First-principles data

| Formula | Case | Functional | Remark | Result |
|---|---|---|---|---|
| gaseous AlH2(NHtBu)⁺ | doublet, cation of: (tert-butylamido)dihydridoaluminium | ωB97X-D3(BJ) | - | ZPE correction 4.113 eV |
| coincidence interface of Si-terminated CoSi2(111) with β-Si3N4(0001) | matched at 4:1 surface cells, rotated by 0°, Si3N4 strained by -1.2% and -1.2% | r²SCAN+rVV10 | the same calculation in r2SCAN missed its lab check; an idealized interface | adhesion energy 3.51 J/m^2 |